| compound | space group | theory | remark | result |
|---|---|---|---|---|
| Cu3InTe4 | P-4m2, #115 | r²SCAN+rVV10 | metallic, and in good metals electrons carry most of the heat | bulk over shear modulus 4.01; longitudinal sound speed 3.52 km/s; transverse sound speed 1.52 km/s; mean sound speed 1.72 km/s; Debye temperature 170 K; minimum lattice thermal conductivity 0.40 W/(m K) |
| Cu2MgSc3 | P4/mmm, #123 | r²SCAN | - | volume 19 Å³/atom |
| Cr2Si6W | C222, #21 | r²SCAN | - | nearest neighbours (Si–Si) 2.43 Å; nearest neighbours (Cr–Si) 2.44 Å; nearest neighbours (W–Si) 2.55 Å |
| La4NiPt2 | C2/m, #12 | r²SCAN | - | nearest neighbours (Ni–Pt) 2.69 Å; nearest neighbours (La–Ni) 2.91 Å; nearest neighbours (La–Pt) 2.92 Å |
| Hf5Mn4Cu | P4/mmm | r²SCAN | - | computed band gap 0.0 eV |
| Al2SrTe4 | P4/nbm, #125 | r²SCAN+rVV10 | - | field gradient Vzz (Sr) 1.94 ×10²¹ V/m²; field gradient's asymmetry (Sr) 0.00; quadrupole coupling size (Sr) 14.3 MHz; highest NQR line (Sr) 2.38 MHz; field gradient Vzz (Te) -24.1 ×10²¹ V/m²; field gradient's asymmetry (Te) 0.45 |
| NaCoVSe3 | P21/m | r²SCAN | - | quadrupole coupling size (Co) 35.8 MHz; highest NQR line (Co) 7.07 MHz; field gradient Vzz (V) -5.43 ×10²¹ V/m²; field gradient's asymmetry (V) 0.50; quadrupole coupling size (V) 6.82 MHz; highest NQR line (V) 1.42 MHz |
| AsC2Nb4P | P-6m2, #187 | r²SCAN | - | states at the Fermi level per eV per atom of its element (Nb 4d) 0.55; states at the Fermi level per eV per atom of its element (C 2p) 0.085; states at the Fermi level per eV per atom of its element (As 4s) 0.017; states at the Fermi level per eV per atom of its element (As 4p) 0.16; states at the Fermi level per eV per atom of its element (P 3p) 0.12 |
| CsCl-type SbU | - | r²SCAN+rVV10 | - | states at the Fermi level 0.24 per eV per atom |
| AuCu2La8 | C2/m, #12 | r²SCAN | - | unscreened plasma energy of free electrons 2.49 eV; least unscreened plasma energy over polarisations 2.01 eV; lowest plasmon 10.62 eV; plasmonic quality −ε1/ε2 at 633 nm 0.54; sunlight absorbed by an opaque piece 33 %; daylight through a 10 nm film 22 % |
| Cs2LaPrSe4 | P2/m, #10 | HSE06 | 4f levels left out | computed least direct gap 2.73 eV |
| Cu7NiZn4 | P-1, #2 | r²SCAN | - | volume 12 Å³/atom |
| Mg3Pd2Sc3 | P-62m, #189 | r²SCAN | - | plasma frequency 3.44 eV; rms Fermi velocity 3.77 ×10⁵ m/s; resistivity times mean free path 17.0 ×10⁻¹⁶ Ω m²; lowest plasma frequency 3.40 eV; highest plasma frequency 3.53 eV; resistivity times mean free path along best axis 16.3 ×10⁻¹⁶ Ω m² |
| Au4La3Zn7 | C2/m, #12 | r²SCAN | - | states at Fermi level with spin-orbit coupling 0.48 per eV per atom |
| LiNaS2Zn | P3m1, #156 | r²SCAN | - | volume 18 Å³/atom |
| CsI6LaLi2 | R-3, #148 | r²SCAN+rVV10 shifted to the HSE06 gap | - | refractive index at 589 nm (across c) 1.87; refractive index at 589 nm (along c) 1.84 |